Q: What does HSE06 give for monoclinic Cs₂Ag₂BaCl₆ in C2/m?
A: The calculated Eg is 4.44 eV.

Q: What does HSE06 give for orthorhombic CsLa₂CuSeS₃ in Cmcm?
A: The calculated Eg is 1.85 eV.